crystal, space group, functional, B0 [GPa]
MgCdZn2S4, "R3m, no. 160", GGA-PBEsol, 67
YLaAgCu, "F-43m, no. 216", PET-OMat-S (machine-learned potential), 59
Ti4Zr3VGe4, "I-42m, no. 121", GGA-PBEsol, 128
Si3GeCl8, "Pm, no. 6", rVV10, 13